| Compound | System | Functional | Remark | log10 of the ZPE-corrected reverse rate constant in s⁻¹ at 125 °C | log10 of the ZPE-corrected reverse rate constant in s⁻¹ at 400 °C |
|---|---|---|---|---|---|
| twofold-coordinated N with a dangling bond (bonded to two Si) near Si3N4/Al0.25Ga0.75N interfaces on polar Al0.25Ga0.75N faces | 1.8 Å into the amorphous Si3N4 from interface 2, the N face, (000-1), of Al0.25Ga0.75N against Si3N4, total charge 0, reaction: among the atoms of N• + H2, a step that breaks N-H and N-H and forms N-Si, N-H and Si-H | LC-ωPBE + transition-state theory with a kT/h prefactor | one path at one site in one model; a more direct path may be much lower; the dangling bond's spin starts on another atom; more than one step, with one saddle converged; the products have a lower arrangement; not checked against measurements | 10.9 | 12.0 |
| oxygen vacancy near the a-Al2O3/a-InGaZnO4 interface | 1.4 Å into the amorphous Al2O3 from interface 2, total charge +1, reaction: H in the O vacancy → the vacancy + H on a nearby anion | HSE06 + transition-state theory with a kT/h prefactor | one path at one site in one model; may include a change elsewhere in the stack; more than one step, with one saddle converged; the products have a lower arrangement; not checked against measurements | 2.5 | 7.0 |
| an O vacancy near the interface of amorphous HfO2 on amorphous In3GaZn2O8 | 6.3 Å into the amorphous In3GaZn2O8 from interface 2, total charge +1, reaction: H in the O vacancy → the vacancy + H on a nearby anion | HSE06 + transition-state theory with a kT/h prefactor | one path at one site in one model; may include a change elsewhere in the stack; the products have a lower arrangement; not checked against measurements | -1.4 | 4.7 |
| O vacancy in the vicinity of the a-InGaZnO4/a-SiO2 interface (model no. 2) | 1.8 Å into the amorphous SiO2 from interface 1, total charge 0, reaction: Si-Si + a free H atom → Si• + H-Si, or a bridge of H | HISS + transition-state theory with a kT/h prefactor | one path at one site in one model; may include a change elsewhere in the stack; not checked against measurements | -18.9 | -5.7 |
| an O vacancy near the interface of Si4O5N2 on Si(001) | 0.3 Å into the amorphous Si4O5N2 from interface 1, total charge 0, reaction: Si-Si + NH3 → Si-NH2 + H-Si | HSE06 + transition-state theory with a kT/h prefactor | one path at one site in one model; an end point may not be fully relaxed; more than one step, with one saddle converged; not checked against measurements | -21.8 | -7.4 |
| a Ge dangling bond (backed by two Ge and one O) near the interface of SiO2 on Ge(001) | 0.6 Å into the Ge from interface 1, total charge 0, reaction: Ge• + H2O → Ge-OH + H | HISS + transition-state theory with a kT/h prefactor | one path at one site in one model; the bonds that change differ from those named; the released atom ends up bonded, not free; an end point may not be fully relaxed; not checked against measurements | 8.9 | 10.8 |
| oxygen vacancy near the Al2SiO5/GaN(0001) interface | 5.0 Å into the amorphous Al2SiO5 from interface 1, the Ga face, (0001), of GaN against Al2SiO5, total charge +1, reaction: H in the O vacancy → the vacancy + H on a nearby anion | r2SCAN + transition-state theory with a kT/h prefactor | one path at one site in one model; the products have a lower arrangement; not checked against measurements | 8.3 | 10.4 |
| near-interface regular oxygen atom, a-Al2O3 on a-InGaZn4O7 | 0.2 Å into the amorphous Al2O3 from interface 1, total charge +1, reaction: O-H → H on another O, sought towards the channel's middle | HSE06 + transition-state theory with a kT/h prefactor | one path at one site in one model; not checked against measurements | -1.6 | 4.6 |
| a regular O atom near the interface of amorphous HfO2 on amorphous InGa3Zn2O8 | 0.9 Å into the amorphous HfO2 from interface 2, total charge +1, reaction: O-H → H on another O, sought towards the channel's middle | r2SCAN + transition-state theory with a kT/h prefactor | one path at one site in one model; not checked against measurements | 6.3 | 9.2 |
| near-interface C dangling bond (top-layer C_Si, three C–C back bonds) in model 4 of polar-face 4H-SiC/SiO2 | 0.9 Å into the 4H-SiC from interface 1, the Si face, (0001), of 4H-SiC against SiO2, total charge 0, reaction: C-H → bare C + H in a nearby bond | r2SCAN + transition-state theory with a kT/h prefactor | one path at one site in one model; the products have a lower arrangement; the same calculation in HSE06 missed its lab check | 0.4 | 5.7 |
| oxygen vacancy near the a-HfO2/a-InGaZnO4 interface | 0.7 Å into the amorphous HfO2 from interface 2, total charge 0, reaction: the O vacancy + H2 → 2 H on its cations | HSE06 + transition-state theory with a kT/h prefactor | one path at one site in one model; not checked against measurements | -0.9 | 5.0 |
| N_2O≡Si dangling bond near the Si(001)/Si2N2O interface | 3.5 Å into the amorphous Si2N2O from interface 1, total charge 0, reaction: Si-H + HF → Si-F + H2 | r2SCAN+rVV10 + transition-state theory with a kT/h prefactor | one path at one site in one model; the products have a lower arrangement; not checked against measurements | -9.7 | -0.2 |
| N DB with two Si back bonds near the Si3N4/(001) Si interface | 3.3 Å into the amorphous Si3N4 from interface 1, total charge 0, reaction: N• + H2 → N-H + H | r2SCAN + transition-state theory with a kT/h prefactor | one path at one site in one model; an end point may not be fully relaxed; more than one step, with one saddle converged; not checked against measurements | 10.0 | 11.4 |
| Ga dangling bond (back-bonds to two As and one O) near Al2O3 on In0.5Ga0.5As(001) with a cation-terminated surface | 0.5 Å into the In0.5Ga0.5As from interface 2, the lower cation-terminated (001) face of In0.5Ga0.5As against Al2O3, total charge +1, reaction: Ga-H → bare Ga + H in a nearby bond | r2SCAN + transition-state theory with a kT/h prefactor | one path at one site in one model; the bonds that change differ from those named; the products have a lower arrangement; not checked against measurements | 10.1 | 11.5 |
| Si0.75Ge0.25(001)/SiO2 interface with Si0.75Ge0.25 pseudomorphically strained to Si | Si dangling bond (backed by two Si and one Ge, a model of the Pb1 centre) near the interface, 1.0 Å into the Si0.75Ge0.25 from interface 1, total charge -1, reaction: Si-H + H in a bond of the channel → bare Si + H2 | HSE06 + transition-state theory with a kT/h prefactor | one path at one site in one model; the bonds that change differ from those named; the products have a lower arrangement; this method missed its lab check | 0.2 | 5.6 |
| missing O atom near the interface of a SiO2 film on Si(001) | 1.3 Å into the amorphous SiO2 from interface 1, total charge +1, reaction: Si-H-Si → Si-Si + H on a nearby anion | HISS + transition-state theory with a kT/h prefactor | one path at one site in one model; the products have a lower arrangement; not checked against measurements | -6.1 | 1.9 |